Computed values

rhombohedral B(10-11) on trigonal CaMg2As2(0001) by r2SCAN+rVV10 -> work of separation 1.83 J m-2, d_min (film–substrate) 2.17 Å, interface dipole Δ 1.75 eV
orthorhombic Ti2Se(010) on orthorhombic SrY2O4(100) by r2SCAN+rVV10 -> d_min (film–substrate) 1.85 Å, interface dipole Δ 2.13 eV
hexagonal GaN(10-10)/rhombohedral NaRhO2(0001) heterojunction by r2SCAN+rVV10 with HSE06 band edges -> ΔE_v (film relative to the substrate) -1.90 eV, ΔE_c (film relative to the substrate) -1.95 eV
a-La0.6Dy0.4O1.5 on 4H-SiC by r2SCAN meta-GGA (remark: a learned potential made the glass) -> ρ (insulator) 6.811 g/cm^3, ε_inf (insulator) 4.067
hexagonal Ta2AlC(0001)/cubic BaSnO3(110) by r2SCAN+rVV10 with HSE06 band edges (remark: this method failed a lab check: a barrier's change between two metals on one substrate) -> n-type barrier height -0.79 eV, p-type barrier height 3.38 eV
AlSb/Hg0.0625Mg0.9375Se0.8125Te0.1875 heterojunction, coherently strained to (110)-oriented InAs by HSE06 with spin–orbit coupling (remark: this method failed a lab check: barrier for electrons) -> ΔE_c (second layer relative to the first layer) -0.468 eV
MgSSe (Se fraction 0.8125)/CdS heterojunction, coherently strained to (001)-oriented InP by HSE06 with spin–orbit coupling -> ΔE_c (second layer relative to the first layer) -1.242 eV, ΔE_v (first layer relative to the second layer) -0.272 eV, calculated energy gap of the first layer 3.606 eV, calculated energy gap of the second layer 2.092 eV
cubic TaC(100) on hexagonal MoP(10-10) by r2SCAN+rVV10 -> work of separation 2.36 J m-2, d_min (film–substrate) 1.83 Å, work function difference (film minus the substrate) -1.75 eV